Relaxed structures from a DFT study of Te on P's site at the P core of the 90° Shockley partial in InP (F-43m)

They can include metastable forms and reference structures, such as a clean host or a free molecule. Learned potentials proposed many of the starting structures, and made any amorphous part.

The defect in the dipole's cell (In288P287Te, charge -2, net moment 1 μB), relaxed in r2SCAN:
576
Lattice="20.4103 -20.5032 0.021 22.9027 20.5032 -0.0398 0 0 16.707" pbc="T T T"
P 21.23 -17.527 0.038
In 23.623 -16.666 0.029
P 16.288 -14.074 0.031
P 23.51 -14.11 0.013
In 18.707 -13.234 0.025
P 11.424 -10.66 0.037
P 18.67 -10.675 0.013
In 13.845 -9.794 0.011
In 21.083 -9.827 0.004
In 8.944 -6.377 0.026
P 37.66 -3.888 0.007
P 8.847 -3.821 0.028
In 3.967 -2.992 0.029
P 39.725 -0.434 0.011
In 8.193 0.399 0.044
P 36.889 3 0.017
In 39.311 3.872 0.009
P 24.61 6.398 -0.02
P 31.925 6.38 0.023
P 17.442 6.453 -0.014
In 27.04 7.225 -0.014
In 19.835 7.287 -0.021
In 34.339 7.261 0.017
P 19.835 9.84 -0.012
P 27.058 9.795 -0.009
In 15.028 10.659 0.004
In 22.236 10.685 -0.014
In 29.472 10.666 0.006
P 14.975 13.209 0.044
P 22.179 13.243 -0.007
P 29.435 13.232 -0.006
In 17.363 14.06 -0.009
In 24.585 14.09 -0.01
P 24.459 16.647 -0.009
In 19.617 17.51 0
In 32.929 -2.975 0.077
P 3.571 -0.451 0.099
In 1.158 0.425 0.056
In 31.952 3.807 0.063
P 32.69 -0.442 0.175
In 14.541 0.597 0.19
In 12.058 0.595 1.464
P 12.742 -3.724 1.934
In 25.408 0.365 1.883
In 12.662 -6.302 2.038
P 27.14 -3.894 2.039
In 29.521 -3.035 2.048
P 22.926 -0.439 2.046
P 25.745 2.936 2.028
P 11.432 3.039 2.014
In 28.23 3.711 2.003
In 6.764 3.89 2.041
In 13.793 3.944 2.038
P 28.268 6.314 2.048
In 9.069 7.277 2.023
P 17.634 -17.496 2.134
In 20.045 -16.651 2.127
P 19.918 -14.096 2.111
P 27.087 -14.068 2.067
In 15.034 -13.267 2.125
In 22.323 -13.248 2.101
P 15.032 -10.686 2.107
P 22.275 -10.694 2.09
P 29.444 -10.687 2.06
In 31.855 -9.896 2.065
In 10.21 -9.772 2.127
In 17.458 -9.825 2.104
In 24.674 -9.834 2.084
P 31.817 -7.364 2.053
P 17.502 -7.259 2.102
P 24.688 -7.286 2.076
P 10.223 -7.184 2.114
In 19.927 -6.406 2.087
In 27.085 -6.434 2.066
In 34.163 -6.432 2.138
P 5.223 -3.829 2.127
P 20.071 -3.848 2.088
In 36.484 -3.167 2.133
In 22.497 -2.971 2.056
In 15.267 -2.929 2.056
P 29.834 -0.505 2.053
P 15.898 -0.444 2.109
Te 35.859 -0.41 2.142
In 18.27 0.428 2.092
In 40.879 0.46 2.096
P 4.402 2.969 2.092
P 18.514 2.986 2.067
In 35.565 3.686 2.141
In 20.913 3.849 2.061
P 35.523 6.302 2.098
P 21.007 6.41 2.068
P 13.844 6.478 2.065
In 30.683 7.216 2.112
In 16.245 7.28 2.072
In 23.414 7.265 2.066
P 16.236 9.826 2.083
P 23.436 9.827 2.075
P 30.704 9.804 2.093
In 18.628 10.677 2.077
In 25.85 10.677 2.075
P 18.569 13.23 2.083
P 25.81 13.241 2.081
In 20.96 14.086 2.08
In 28.224 14.113 2.086
P 20.829 16.643 2.08
In 23.221 17.505 2.074
P 22.869 20.055 2.081
P 34.063 -3.874 2.196
In 7.645 -2.924 2.155
In 4.807 0.425 2.162
P 33.061 2.85 2.214
P 7.257 -0.384 2.268
In 32.254 0.368 2.561
P 12.318 -0.423 3.853
P 30.609 -4.084 4.093
In 26.053 -2.997 4.134
In 11.637 -2.887 4.093
P 26.34 -0.447 4.126
In 21.771 0.432 4.147
In 28.71 0.429 4.07
P 14.93 2.973 4.11
P 22.1 2.983 4.142
In 17.318 3.837 4.146
In 24.536 3.826 4.107
In 10.274 3.935 4.114
P 24.625 6.397 4.141
P 10.263 6.476 4.112
In 27.053 7.238 4.123
P 12.639 9.828 4.149
P 21.236 -17.525 4.216
In 23.635 -16.669 4.204
P 16.3 -14.072 4.21
P 23.51 -14.115 4.19
In 25.904 -13.26 4.174
In 18.716 -13.233 4.199
P 11.417 -10.686 4.207
P 18.677 -10.677 4.188
P 25.848 -10.711 4.169
In 28.245 -9.881 4.155
In 13.827 -9.772 4.186
In 21.089 -9.828 4.179
P 21.12 -7.273 4.172
P 28.227 -7.346 4.151
P 13.849 -7.186 4.16
In 30.637 -6.597 4.152
In 16.297 -6.366 4.186
In 23.524 -6.405 4.16
In 9.023 -6.246 4.205
P 23.645 -3.854 4.152
P 37.693 -3.898 4.23
P 16.412 -3.803 4.189
P 9.061 -3.64 4.212
In 3.935 -2.999 4.204
In 18.878 -2.964 4.168
P 3.551 -0.455 4.198
P 19.338 -0.433 4.223
P 39.774 -0.434 4.202
In 1.146 0.427 4.194
In 14.714 0.4 4.186
P 29.368 2.926 4.173
P 36.919 3.009 4.226
P 7.884 3.098 4.15
In 39.332 3.879 4.188
P 31.883 6.34 4.225
P 17.409 6.398 4.158
In 34.313 7.225 4.18
In 12.659 7.291 4.153
In 19.806 7.256 4.154
P 19.82 9.814 4.162
P 27.083 9.818 4.152
In 15.034 10.663 4.164
In 22.22 10.672 4.162
In 29.499 10.717 4.17
P 14.988 13.208 4.175
P 22.165 13.231 4.169
P 29.504 13.301 4.167
In 17.377 14.053 4.186
In 24.57 14.082 4.166
P 24.435 16.638 4.167
In 19.643 17.51 4.175
In 37.402 0.495 4.299
In 31.876 3.752 4.284
In 32.899 -3.12 4.363
In 8.373 0.581 4.395
P 32.234 -0.643 5.017
In 10.856 0.586 5.659
P 30.165 -0.663 5.884
P 29.447 -10.69 6.246
P 24.689 -7.282 6.249
In 27.094 -6.457 6.242
P 20.074 -3.851 6.248
P 27.165 -3.908 6.226
In 29.566 -3.154 6.176
In 22.497 -2.981 6.242
In 25.285 0.456 6.234
P 11.443 3.035 6.177
P 18.489 2.983 6.24
P 25.687 2.997 6.233
In 20.901 3.839 6.225
In 13.832 3.859 6.215
In 28.132 3.855 6.213
P 13.841 6.415 6.223
P 21.002 6.402 6.24
P 28.232 6.414 6.244
In 9.071 7.27 6.213
In 16.23 7.266 6.243
In 23.413 7.252 6.228
P 23.431 9.816 6.246
In 25.846 10.661 6.24
P 25.798 13.224 6.249
In 28.21 14.093 6.248
P 17.63 -17.511 6.321
In 20.039 -16.657 6.308
P 19.914 -14.1 6.292
P 27.087 -14.076 6.276
In 22.32 -13.251 6.28
In 15.073 -13.222 6.298
P 15.048 -10.654 6.272
P 22.274 -10.694 6.27
In 31.85 -9.879 6.263
In 10.213 -9.776 6.292
In 17.472 -9.815 6.275
In 24.673 -9.833 6.253
P 17.513 -7.256 6.26
P 31.835 -7.346 6.258
P 10.223 -7.187 6.289
In 34.224 -6.509 6.309
In 19.936 -6.405 6.259
In 12.661 -6.303 6.272
P 5.198 -3.856 6.281
P 12.73 -3.719 6.275
In 36.485 -3.006 6.296
In 7.608 -2.931 6.277
In 15.234 -2.911 6.299
P 36.172 -0.459 6.266
P 7.001 -0.441 6.324
P 22.888 -0.441 6.252
In 4.635 0.416 6.32
In 18.107 0.438 6.296
In 40.923 0.444 6.298
P 4.39 2.974 6.278
In 35.662 3.845 6.324
In 6.763 3.879 6.266
P 35.561 6.409 6.279
In 30.668 7.255 6.287
P 16.229 9.818 6.251
P 30.698 9.832 6.267
In 18.627 10.66 6.255
P 18.577 13.211 6.268
In 20.964 14.087 6.261
P 20.837 16.643 6.268
In 23.227 17.507 6.264
P 22.928 20.064 6.272
P 34.167 -3.975 6.369
P 15.647 -0.375 6.413
P 33.236 2.948 6.375
In 33.789 0.449 6.724
P 10.579 -0.44 8.033
In 29.087 0.424 8.086
P 26.591 -0.434 8.221
In 25.898 -13.21 8.348
P 25.863 -10.665 8.344
In 28.268 -9.837 8.332
P 28.276 -7.292 8.331
P 13.881 -7.232 8.337
In 30.677 -6.469 8.339
In 23.532 -6.401 8.34
P 30.722 -3.924 8.302
P 16.464 -3.843 8.345
P 23.669 -3.842 8.328
In 18.907 -2.984 8.344
In 26.08 -2.964 8.305
In 11.262 -2.909 8.267
P 19.334 -0.449 8.339
In 21.735 0.444 8.325
P 7.941 2.973 8.331
P 22.069 2.992 8.328
P 29.395 2.966 8.266
P 15.011 3.108 8.328
In 10.3 3.889 8.276
In 17.385 3.912 8.334
In 24.492 3.858 8.32
P 10.259 6.434 8.294
P 24.599 6.416 8.334
P 17.441 6.458 8.334
In 12.66 7.247 8.31
In 19.837 7.285 8.334
In 27.021 7.258 8.338
P 12.648 9.785 8.313
P 19.836 9.837 8.345
P 27.049 9.82 8.344
In 15.039 10.637 8.349
In 22.238 10.681 8.34
P 22.178 13.238 8.349
P 29.433 13.241 8.346
In 24.586 14.084 8.345
P 24.46 16.641 8.348
P 21.237 -17.527 8.397
In 23.628 -16.663 8.385
P 16.284 -14.095 8.389
P 23.517 -14.105 8.368
In 18.701 -13.241 8.381
P 11.412 -10.672 8.389
P 18.67 -10.679 8.367
In 13.835 -9.803 8.367
In 21.084 -9.825 8.358
P 21.122 -7.265 8.351
In 8.943 -6.373 8.379
In 16.32 -6.396 8.354
P 37.669 -3.895 8.376
P 8.845 -3.818 8.38
In 3.966 -2.994 8.385
P 39.743 -0.444 8.369
In 1.167 0.425 8.421
In 8.191 0.398 8.398
In 37.309 0.363 8.385
P 36.894 2.93 8.391
In 31.881 3.772 8.409
In 39.297 3.844 8.374
P 31.884 6.357 8.372
In 34.309 7.244 8.368
In 29.469 10.677 8.357
P 14.994 13.18 8.384
In 17.37 14.063 8.351
In 19.623 17.505 8.356
In 33.1 -3.074 8.499
P 3.577 -0.452 8.456
In 14.541 0.598 8.545
P 33.802 -0.668 9.025
In 12.058 0.595 9.819
P 29.936 -0.507 10.249
P 12.741 -3.721 10.287
P 35.95 -0.529 10.33
In 25.371 0.433 10.329
P 27.088 -14.069 10.421
P 22.28 -10.69 10.443
P 29.446 -10.691 10.416
In 31.858 -9.909 10.416
In 24.678 -9.826 10.435
P 31.84 -7.379 10.407
P 24.701 -7.274 10.426
In 19.929 -6.405 10.44
In 27.102 -6.43 10.414
In 12.662 -6.299 10.391
P 27.189 -3.877 10.393
P 20.076 -3.845 10.439
In 29.587 -3.052 10.38
In 22.503 -2.97 10.415
In 15.266 -2.927 10.412
P 22.923 -0.43 10.394
P 4.403 2.968 10.447
P 11.433 3.038 10.367
P 18.511 2.992 10.425
P 25.71 2.983 10.393
In 28.169 3.809 10.384
In 6.764 3.889 10.395
In 13.795 3.943 10.393
In 20.91 3.855 10.43
P 35.508 6.301 10.443
P 21.006 6.414 10.429
P 28.245 6.381 10.415
P 13.846 6.476 10.42
In 9.07 7.274 10.377
In 16.248 7.276 10.428
In 23.415 7.266 10.435
P 16.237 9.821 10.442
P 23.435 9.828 10.436
P 30.701 9.819 10.444
In 18.627 10.677 10.435
In 25.849 10.677 10.442
P 18.568 13.229 10.445
P 25.809 13.241 10.441
In 20.959 14.085 10.438
In 28.223 14.113 10.443
P 20.828 16.638 10.442
In 23.218 17.499 10.433
P 22.873 20.049 10.441
P 17.639 -17.517 10.489
In 20.042 -16.655 10.482
P 19.918 -14.099 10.464
In 15.024 -13.276 10.475
In 22.322 -13.246 10.454
P 15.03 -10.692 10.46
In 10.209 -9.765 10.478
In 17.455 -9.827 10.456
P 17.503 -7.26 10.454
P 10.222 -7.179 10.466
In 34.216 -6.524 10.516
P 5.223 -3.829 10.484
In 36.497 -3.017 10.469
In 7.644 -2.925 10.51
P 15.897 -0.441 10.467
In 4.809 0.423 10.52
In 18.266 0.434 10.457
In 40.875 0.432 10.467
P 33.034 2.861 10.529
In 35.557 3.686 10.465
In 30.676 7.236 10.463
P 34.166 -4.001 10.603
P 7.258 -0.384 10.623
In 32.283 0.375 10.736
P 12.317 -0.423 12.208
In 28.773 0.43 12.294
P 30.626 -4.094 12.441
In 11.636 -2.887 12.448
In 37.218 0.4 12.409
P 23.509 -14.115 12.542
In 25.903 -13.259 12.526
In 18.703 -13.246 12.548
P 18.674 -10.686 12.538
P 25.847 -10.71 12.52
In 28.243 -9.879 12.507
In 13.828 -9.768 12.536
In 21.085 -9.831 12.53
P 21.123 -7.275 12.522
P 28.227 -7.343 12.504
P 13.85 -7.184 12.511
In 30.642 -6.607 12.492
In 16.299 -6.364 12.538
In 23.527 -6.402 12.511
P 16.415 -3.801 12.54
P 23.656 -3.849 12.501
In 18.882 -2.962 12.522
In 26.067 -2.989 12.482
P 26.398 -0.441 12.48
P 39.691 -0.437 12.537
In 14.712 0.402 12.543
In 21.79 0.431 12.524
P 29.368 2.933 12.482
P 14.929 2.974 12.467
P 22.101 2.983 12.508
P 36.886 2.962 12.539
P 7.884 3.096 12.504
In 17.318 3.839 12.506
In 24.537 3.822 12.515
In 39.3 3.84 12.524
In 10.274 3.933 12.468
P 17.408 6.4 12.517
P 24.626 6.394 12.512
P 10.263 6.474 12.466
In 27.053 7.238 12.524
In 34.311 7.236 12.525
In 12.658 7.288 12.508
In 19.805 7.257 12.516
P 12.64 9.824 12.506
P 19.818 9.816 12.522
P 27.084 9.817 12.522
In 15.041 10.639 12.538
In 22.219 10.673 12.523
In 29.5 10.716 12.531
P 22.164 13.231 12.528
P 29.504 13.3 12.523
In 17.369 14.08 12.534
In 24.569 14.081 12.526
P 24.434 16.637 12.525
In 19.631 17.523 12.53
P 21.237 -17.527 12.569
In 23.634 -16.669 12.558
P 16.289 -14.1 12.555
P 11.416 -10.678 12.556
In 9.023 -6.247 12.559
P 37.674 -3.872 12.566
P 9.062 -3.641 12.567
In 3.934 -3.001 12.561
P 3.551 -0.456 12.555
P 19.351 -0.431 12.578
In 1.145 0.423 12.552
In 31.865 3.768 12.604
P 31.88 6.353 12.565
P 15.002 13.176 12.579
In 32.936 -3.153 12.663
In 8.373 0.58 12.75
P 32.278 -0.666 13.139
P 30.239 -0.7 14.042
In 10.855 0.586 14.015
In 29.542 -3.163 14.51
P 11.442 3.035 14.532
P 19.908 -14.103 14.642
P 27.086 -14.076 14.628
In 22.315 -13.255 14.631
In 15.082 -13.213 14.638
P 22.27 -10.698 14.621
P 29.444 -10.69 14.598
P 15.053 -10.647 14.621
In 31.847 -9.874 14.615
In 10.214 -9.778 14.646
In 17.477 -9.811 14.624
In 24.669 -9.835 14.604
P 17.517 -7.254 14.611
P 24.684 -7.286 14.6
P 31.82 -7.341 14.616
P 10.224 -7.188 14.643
In 19.939 -6.404 14.61
In 27.083 -6.442 14.589
In 12.662 -6.303 14.624
P 5.2 -3.858 14.636
P 20.08 -3.851 14.597
P 27.136 -3.898 14.586
P 12.732 -3.719 14.628
In 22.504 -2.978 14.598
In 36.452 -3.012 14.635
In 7.609 -2.932 14.632
P 36.158 -0.457 14.562
P 22.943 -0.449 14.599
In 40.881 0.438 14.613
P 25.726 2.949 14.601
P 4.39 2.973 14.631
P 18.49 2.981 14.597
In 20.905 3.834 14.593
In 28.187 3.762 14.598
In 6.763 3.879 14.619
In 13.83 3.861 14.57
In 35.665 3.871 14.619
P 28.256 6.349 14.614
P 13.839 6.416 14.579
P 21.003 6.399 14.598
P 35.57 6.431 14.62
In 23.413 7.25 14.596
In 30.675 7.241 14.646
In 9.069 7.271 14.565
In 16.23 7.263 14.607
P 16.231 9.813 14.627
P 23.432 9.814 14.604
P 30.701 9.822 14.622
In 18.623 10.67 14.609
In 25.848 10.659 14.607
P 18.571 13.223 14.616
P 25.8 13.222 14.608
In 20.959 14.094 14.617
In 28.212 14.091 14.605
P 20.829 16.65 14.621
In 23.221 17.512 14.616
P 22.901 20.066 14.62
P 17.618 -17.513 14.664
In 20.03 -16.661 14.655
In 34.202 -6.485 14.676
P 34.122 -3.944 14.748
In 15.236 -2.911 14.652
P 7.002 -0.442 14.68
In 4.636 0.416 14.674
In 18.114 0.435 14.651
In 25.392 0.38 14.69
P 33.248 2.992 14.674
P 15.652 -0.375 14.766
In 33.807 0.487 14.854
P 10.579 -0.442 16.387
In 30.175 0.361 16.402
In 11.263 -2.911 16.621
P 26.76 -0.482 16.617
In 37.339 0.478 16.591
P 29.548 2.881 16.613
In 10.299 3.892 16.629
P 10.258 6.438 16.647
In 25.892 -13.219 16.7
P 25.85 -10.677 16.696
In 28.252 -9.851 16.683
P 21.115 -7.272 16.704
P 28.235 -7.311 16.682
P 13.886 -7.226 16.689
In 30.626 -6.492 16.691
In 16.325 -6.393 16.705
In 23.525 -6.41 16.693
P 30.615 -3.959 16.665
P 23.654 -3.863 16.682
P 16.469 -3.841 16.696
In 18.914 -2.984 16.694
In 26.033 -2.9 16.666
P 19.351 -0.452 16.686
In 21.764 0.426 16.667
P 7.941 2.974 16.685
P 22.09 2.979 16.68
P 15.009 3.108 16.682
In 24.526 3.835 16.675
In 17.384 3.908 16.689
In 12.658 7.254 16.664
P 12.643 9.794 16.668
